First-principles data

Q: What does r²SCAN+rVV10 give for the band of the rock of CH3 bonded to C (mixed with the C-C stretch of CH3 bonded to C; the 3rd highest in wavenumber of 5 such; 6 modes per cell) at the reacting site after the step O-H* + Hf(OiPr)4 → O-Hf(OiPr)3* + iPrOH on α-cristobalite SiO2(101) surface with 4.9 single silanol groups per nm² (1.6 nm² surface cell) (remark: not checked against measurements; the product may have lower forms)?
A: The infrared intensity I⊥ (per cell, field perpendicular to the surface plane) is 0.7 km/mol.